First-principles data

r2SCAN shifted to the HSE06 gap gives Na₃B₆O₁₀Cl (space group P2₁2₁2₁) a refractive index for 589 nm light polarised parallel to the a-axis of 1.53, a n (E ∥ b, λ = 589 nm) of 1.56 and a RI at 589 nm (along c) of 1.55.

r2SCAN+rVV10 shifted to the HSE06 gap predicts that C₁₁H₁₄Ag₂I₃NS₂ (space group P-1) has a refractive index at 589 nm in a direction 30° from the a axis of 1.90, a refractive index at 589 nm at 44° to the c axis of 2.08 and a refractive index for 589 nm light polarised at an angle of 42° to the b-axis of 2.22.